When palladium impurity at the CSL Σ9 (221)[1-10] symmetric tilt boundary in fcc copper (one solute atom per 0.77 nm²) is calculated with r2SCAN (remark: not checked against measurements), the ΔE_seg,FS from substitutional bulk Cu, solute in as-cleaved position, negative if bound is -0.12 eV.